Simulation summary

* orthorhombic Ni₃SnGe in Pmma: RPBE (remark: +0.52 eV and +0.16 eV on other faces) RPBE adsorption energy of H relative to that of Cl 0.27 eV